Compound; Case; Method; Remark; E_b(F) referenced to F interstitial 5.4 Å inside a-In₃GaZn₂O₈, bound > 0, E_F = E_V of a-In₃GaZn₂O₈ [eV]
oxygen vacancy with incorporated fluorine near the interface between amorphous HfO₂ and the amorphous In₃GaZn₂O₈ beneath it; 2.9 Å into the amorphous In3GaZn2O8 from interface 1; r²SCAN; "one site in one model; includes a wider rearrangement of the stack; a lower structure may be missing; not checked against measurements"; 1.83